At the r²SCAN+rVV10 level, titanium-doped ZrO2, monoclinic P21/c polymorph, 6.25% cation-site doping (on a (111) polar-phase template at -2% epitaxial strain, in its own energetically favored orientation, one Zr30Ti2O64 quasirandom configuration) (remark: the monoclinic phase is strongly distorted) shows a volume per cation site of 34.55 Å³ and a mean in-plane stress (positive if tensile) of -2.7 GPa.

According to r²SCAN+rVV10, tetragonal P42/nmc HfO2 co-doped with Ta on 12.5% of cation sites and N on 6.25% of anion sites (unstressed, disorder represented by a single Hf28Ta4O60N4 quasirandom cell) (remark: the tetragonal cell is distorted, and is tetragonal only on average) has a volume per cation site of 33.23 Å³.

According to r²SCAN+rVV10, wurtzite Al0.75Sc0.25N co-doped with Zn on 4.17% of cation sites and O on 4.17% of anion sites (zero stress, single Al34Sc12Zn2N46O2 SQS, homogeneous polarization switching via the nonpolar h-BN-like phase) has a volume per cation site (at the transition state) of 21.45 Å³, a c/a ratio (at the transition state) of 1.284 and a calculated band gap (at the transition state) of 2.25 eV.

At the r²SCAN+rVV10 level, polar orthorhombic (Pca21) Hf0.5Zr0.5O2 with Y on 6.25% of the cation sites, Ge on 3.12% of the cation sites and compensating vacancies on 1.56% of the O sites (stress-free, one quasi-random Zr15Hf14Y2GeO63 cell, uniform polarization reversal with oxygen crossing the cation planes, through Pbcm) shows a volume per cation site (at the transition state) of 33.00 Å³ and a calculated band gap (at the transition state) of 3.91 eV.